Simulation summary

BiTaO4 [Pnna] | r²SCAN with independent particles and HSE06's gap | Abbe number: 25.8 | spread of the onset of absorption between polarisations: 0.11 eV | electronic permittivity by independent particles: 4.96 | limiting solar efficiency of a film 500 nm thick: 0.0 % | absorption coefficient at 589 nm: 0.00 per μm